Simulation summary

Mo(NMe2)4 adsorbed on Si0.5Ge0.5(100)-(2×1), with one H on each dimer atom, molecularly adsorbed at 0.82 per nm² | r²SCAN+rVV10 (remark: the gap nearly closes, so it's sensitive to the cell and method; one random arrangement of the alloy) | total Bader charge summed over the adsorbate atoms, net of nuclear charge 0.09 e | adsorption-induced vacuum level shift -0.57 eV
Ga dangling bond with two As and one O back-bond near the Al2O3/cation-terminated In0.5Ga0.5As(001) interface, 0.5 Å into the In0.5Ga0.5As from interface 2, the lower cation-terminated (001) face of In0.5Ga0.5As against Al2O3, total charge 0, reaction: Ga-H + H2O → Ga-OH + H2 | DFT (r2SCAN) (remark: one path at one site in one model; an end point may not be fully relaxed; more than one step, with one saddle converged; not checked against measurements) | forward energy barrier 0.79 eV
gas-phase reaction SiCl(CH3)3 + Si(O)(OSiH3)3 → SiCl(CH2)(CH3)2 + Si(OH)(OSiH3)3, second reactant: a molecular model of a non-bridging oxygen, which is an Si-O radical; surface modeled: silica | r²SCAN-D4//ωB97X-D3(BJ) (remark: not checked against measurements) | reaction enthalpy ΔHr (298 K) -83.0 kJ mol⁻¹
amorphous InGaZnO4 (cooled at 3 K/ps), O atom (neighbours Zn at 1.98 Å (which has 4 O), In at 2.03 Å (4 O), In at 2.13 Å (6 O); 2.42 Å from the defect) at an O vacancy (charge +2; the missing O was bonded to 1 In, 1 Ga and 2 Zn; nearest metals Zn at 2.1 Å, Zn at 2.3 Å, In at 2.5 Å, Zn at 3.0 Å and Ga at 3.1 Å) | LAK ΔSCF on r²SCAN geometries (remark: not checked against measurements; a learned potential made the glass; includes a lasting rearrangement of the glass; without the cell's charged background, about 0.2 eV higher per unit of positive charge) | O 1s core-level binding energy shift relative to the O average in the defect-free film 0.39 eV